A Mn_Ga-Al_Ga pair in α-gallium(III) nitride (charge -1, spin 5/2, about C1 symmetry, nucleus: Ga with 4 N at 1.90 to 1.96 Å, 3.2 Å from the atom with the most spin) was studied in r2SCAN on HSE06 geometries, where its ⁶⁹Ga quadrupolar coupling constant CQ equals -12.3 MHz and its net spin within the atom's Voronoi cell equals 0.011 electrons.